DFT results

formula; space group; system; method; δ(Ru) relative to metallic Ru [mm/s]; ruthenium nuclear quadrupole coupling e²Qq [mm/s]; electric field gradient V_zz at Ru [×10²¹ V/m²]; EFG asymmetry parameter η at the Ru site
LaRuSn2; Cmcm; 99Ru Mössbauer spectrum; r²SCAN; -0.48; -0.37; -4.76; 0.86